TiSi [Pnma], S trapped at a vacancy of Si | PBEsol on rescaled r2SCAN geometries (remark: not checked against measurements) | log10 of the vacancy concentration per host atom required to trap 50% of the S at 100 °C -73.1 | log10 of the vacancy concentration per host atom required to trap 50% of the S at 400 °C -40.8 | log10 of the vacancy concentration per host atom required to trap 50% of the S at 800 °C -25.9